Computed values

crystal & symmetry & case & method & volume [Å³ per atom] \\
\hline
Sb6SeS5 & P1 & at 2 GPa & rev-vdW-DF2 & 25.3 \\
NaTaF6 & Fm-3m & - & PET-OMat-S+D3(BJ) (machine-learned potential) & 18.6 \\